{"formula": "B5P6Sc", "sg": "P-62m", "xc": "PBE+D3(BJ)", "formation energy [eV atom⁻¹]": 0.20}
{"formula": "CdPbSSe", "sg": "P-6m2", "xc": "r2SCAN+rVV10", "remark": "doubtful: it includes the strain energy of another functional's geometry", "formation energy [eV atom⁻¹]": -0.45}